Task: estimate the GGA-PBEsol result for GaAlSb2 [P-4m2].
Answer: ρ 4.877 g/cm^3, mean nearest-neighbour distance 2.657 angstrom, length of lattice vector a 4.346 angstrom, length of lattice vector c 6.133 angstrom and Sb-site bond length averaged over the 4 nearest neighbours 2.660 angstrom

Task: estimate the GGA-PBEsol result for Li8SeS3 [Pm-3m].
Answer: ρ 2.038 g/cm^3, mean nearest-neighbour distance 2.471 angstrom, length of lattice vector a 5.728 angstrom, mean S–neighbor distance (8 nearest neighbors) 2.467 angstrom and mean Se–neighbor distance (8 nearest neighbors) 2.523 angstrom